{"formula": "rhombohedral MnNiC2O6", "sg": "R-3", "xc": "PET-OMat-S (machine-learned potential)", "lowest optical phonon at the zone centre (negative if imaginary) [cm⁻¹]": 174.1}
{"formula": "orthorhombic IrCu5Al6", "sg": "Pmmm", "xc": "MACE-MPA-0 (machine-learned potential)", "lowest optical phonon at the zone centre (negative if imaginary) [cm⁻¹]": 69.78}
{"formula": "monoclinic RuFeS4", "sg": "P2/m", "xc": "WC", "lowest optical phonon at the zone centre (negative if imaginary) [cm⁻¹]": 180.4}
{"formula": "tetragonal MgLu2O4", "sg": "I4/mmm", "case": "at 1.5 GPa", "xc": "LDA", "lowest optical phonon at the zone centre (negative if imaginary) [cm⁻¹]": -146.7}
{"formula": "CuZnO2", "sg": "R-3m", "xc": "PBEsol", "lowest optical phonon at the zone centre (negative if imaginary) [cm⁻¹]": -99.09}
{"formula": "MgCd2ZnSe4", "sg": "Amm2", "case": "-3.6% uniaxial strain along [100]", "xc": "PBEsol", "lowest optical phonon at the zone centre (negative if imaginary) [cm⁻¹]": 30.46}
{"formula": "hexagonal ordered AlSe0.5S0.5", "sg": "P-6m2", "xc": "PBE+D3(BJ)", "lowest optical phonon at the zone centre (negative if imaginary) [cm⁻¹]": 25.41, "mean electronic relative permittivity": 6.413}
{"formula": "H2MnO2", "case": "sheet", "xc": "r2SCAN", "lowest optical phonon at the zone centre (negative if imaginary) [cm⁻¹]": 226.4}